compound, space group, theory, calculated band gap [eV]
tetragonal RbPu₂Cl₅, "I4/mcm, #140", hybrid DFT (HSE06), 1.05
monoclinic BaAgSn₂Se₆, "C2/c, #15", hybrid DFT (HSE06), 0.00